Compound	Space group	Case	Functional	Median mean free path Λ of thermal energy carriers [nm]	Median velocity of the phonons responsible for heat conduction [km/s]	Median relaxation time of heat-carrying phonons [ps]
LaInS3 (lanthanum indium sulfide)	No. 62	for T = 300 K	r2SCAN	17	2.4	6.3
La3MgAlS7 (lanthanum magnesium aluminum sulfide)	No. 173	for T = 300 K	r2SCAN	50	2.5	15
RhAsS	No. 198	for T = 600 K	r2SCAN	63	3.4	16
YMgInS4 (yttrium magnesium indium sulfide)	No. 74	for T = 600 K	r2SCAN	62	2.9	18
Rb4SnO4 (rubidium tin oxide)	No. 2	for T = 300 K	r2SCAN	9.2	1.6	5.4
Cs2Ag2TiS4	P42/mcm	at 300 K	r2SCAN+rVV10	19	1.6	13
CaZn2Ti2O7	Imm2	at 600 K	r2SCAN	8.5	3.2	2.7
CaB2S4	No. 60	for T = 300 K	r2SCAN	3.2	2.5	1.1
RuN2 (ruthenium nitride)	No. 58	for T = 600 K	r2SCAN	28	4.0	6.3
RhSbS	P213	at 600 K	r2SCAN	57	2.9	18
NiSeO2	No. 1	for T = 300 K	r2SCAN+U	33	2.4	12
Mg2Ga2Se2S3	P-3m1	at 600 K	r2SCAN+rVV10	20	2.5	8.5
Ho2Cu(SO4)2(TeO3)2	No. 2	for T = 300 K	r2SCAN	21	2.3	7.7
RbYbO2 (rubidium ytterbium oxide)	No. 166	for T = 600 K	r2SCAN	9.0	2.3	4.1
ZnBeTe2 (zinc beryllium telluride)	No. 8	for T = 300 K	r2SCAN+rVV10	180	2.1	84
CaNb2O4 (calcium niobium oxide)	No. 57	for T = 300 K	r2SCAN	68	4.4	14